DFT results

r²SCAN on r²SCAN+rVV10 geometries run on hydroxylated monoclinic ZrO₂(1̄11) surface (4.5 bridging OH/nm²), intact adsorbed HexSH, at a coverage of 0.75/nm² (remark: at best metastable, as a reacted form is lower) finished: shift of the vacuum level by the adsorbate (relative to the adsorbate-free surface) = -0.31 eV
r²SCAN on r²SCAN+rVV10 geometries run on clean hexagonal 4H-SiC(112̄0), reacted GaMe3 (split into C2H6Ga (on C) and CH3 (on Si)), at a coverage of 0.93/nm² (remark: other products may be lower) finished: shift of the vacuum level by the adsorbate (relative to the adsorbate-free surface) = -0.67 eV
r²SCAN on r²SCAN+rVV10 geometries run on TiO₂(101) (anatase, clean surface), intact adsorbed MoOCl4, at a coverage of 0.86/nm² (remark: partly dissociated, with a bond stretched by over 18%; at best metastable, as a reacted form is lower) finished: shift of the vacuum level by the adsorbate (relative to the adsorbate-free surface) = 0.50 eV
r²SCAN on r²SCAN+rVV10 geometries run on α-cristobalite SiO2(101) with 4.9 single silanols per nm², intact adsorbed AlEt2Cl, coverage 0.61 per nm² finished: shift of the vacuum level by the adsorbate (relative to the adsorbate-free surface) = 0.20 eV
r²SCAN on r²SCAN+rVV10 geometries run on clean monoclinic HfO₂(001) surface, reacted SiH3(NiPr2) (split into C6H16NSi (on Hf and O) and H (on Hf)), at a coverage of 0.95/nm² (remark: the surface is metastable, as it has a lower form; other products may be lower) finished: shift of the vacuum level by the adsorbate (relative to the adsorbate-free surface) = -0.74 eV
r²SCAN on r²SCAN+rVV10 geometries run on hydroxylated wurtzite ZnO(0001), with 5.6 bridging OH per nm², reacted SiH2Cl2 (split into ClH2Si (on O) and Cl (on Zn)), coverage 0.92 per nm² (remark: the slab has an unscreened polarization field; other products may be lower) finished: shift of the vacuum level by the adsorbate (relative to the adsorbate-free surface) = 1.56 eV
r²SCAN on r²SCAN+rVV10 geometries run on clean GaN(101̄0) slab, intact adsorbed AlMe2(OiPr), at a coverage of 1.01/nm² (remark: at best metastable, as a reacted form is lower) finished: shift of the vacuum level by the adsorbate (relative to the adsorbate-free surface) = -0.06 eV
r²SCAN on r²SCAN+rVV10 geometries run on OH- and NH-covered beta-phase Si₃N₄(0001) (6.0 and 6.0 per nm², respectively), reacted HfCp(NMe2)3 (turned into C11H24HfN3 (with H from the slab, on O)), at a coverage of 0.67/nm² (remark: the surface is metastable, as it has a lower form; other products may be lower) finished: shift of the vacuum level by the adsorbate (relative to the adsorbate-free surface) = -0.65 eV
r²SCAN on r²SCAN+rVV10 geometries run on (0001) surface of AlN with three fluorine atoms for every four outermost aluminum atoms, intact adsorbed SiCl4, at a coverage of 1.00/nm² (remark: the slab has an unscreened polarization field; at best metastable, as a reacted form is lower; a bond of the surface opens) finished: shift of the vacuum level by the adsorbate (relative to the adsorbate-free surface) = 0.25 eV
r²SCAN on r²SCAN+rVV10 geometries run on clean GaAs(110) slab, intact adsorbed Zr(NMe2)4, at a coverage of 0.74/nm² finished: shift of the vacuum level by the adsorbate (relative to the adsorbate-free surface) = -1.34 eV
r²SCAN on r²SCAN+rVV10 geometries run on bare (010) β-Ga₂O₃, intact adsorbed HCOOH, at a coverage of 0.73/nm² (remark: the surface is metastable, as it has a lower form; at best metastable, as a reacted form is lower; a bond of the surface opens) finished: shift of the vacuum level by the adsorbate (relative to the adsorbate-free surface) = 0.05 eV
r²SCAN on r²SCAN+rVV10 geometries run on bare Ge(100) p(2×2) surface with tilted dimers, adsorbed product of the step MeOH → OMe* + H* (MeOH dissociates at a bond to H), at a coverage of 0.78/nm² (remark: the product may have lower forms) finished: shift of the vacuum level by the adsorbate (relative to the adsorbate-free surface) = 0.07 eV
r²SCAN on r²SCAN+rVV10 geometries run on clean α-Al₂O₃(0001), reacted WOCl4 (split into Cl2OW (on Al and O) and 2 × Cl (on Al)), at a coverage of 0.73/nm² (remark: other products may be lower) finished: shift of the vacuum level by the adsorbate (relative to the adsorbate-free surface) = 1.15 eV
r²SCAN on r²SCAN+rVV10 geometries run on clean InP(110) slab, adsorbed product of the step InMe3 → InMe2* + Me*, at a coverage of 0.68/nm² (remark: the product may have lower forms) finished: shift of the vacuum level by the adsorbate (relative to the adsorbate-free surface) = -0.35 eV
r²SCAN on r²SCAN+rVV10 geometries run on bare Si(100) p(2×2) surface with tilted dimers, adsorbed product of the step Ti(NMe2)4 → Ti(NMe2)3* + NMe2*, at a coverage of 0.85/nm² (remark: the product may have lower forms) finished: shift of the vacuum level by the adsorbate (relative to the adsorbate-free surface) = -1.63 eV
r²SCAN on r²SCAN+rVV10 geometries run on bare Cu2O(111), reacted trisilylamine (split into H8NSi3 (on Cu and O) and H (on Cu)), coverage 0.81 per nm² (remark: another termination may be more stable; the surface is metastable, as it has a lower form; other products may be lower) finished: shift of the vacuum level by the adsorbate (relative to the adsorbate-free surface) = -0.58 eV
r²SCAN on r²SCAN+rVV10 geometries run on clean bixbyite In₂O₃(111) surface, intact adsorbed acetic acid, at a coverage of 0.56/nm² (remark: at best metastable, as a reacted form is lower) finished: shift of the vacuum level by the adsorbate (relative to the adsorbate-free surface) = 0.20 eV
r²SCAN on r²SCAN+rVV10 geometries run on bare Si₀.₅Ge₀.₅(100) slab with surface dimers buckled in a p(2 × 2) pattern, intact adsorbed HfCp(NMe2)3, at a coverage of 0.82/nm² (remark: one random arrangement of the alloy; partly dissociated, with a bond stretched by over 18%; at best metastable, as a reacted form is lower) finished: shift of the vacuum level by the adsorbate (relative to the adsorbate-free surface) = -1.09 eV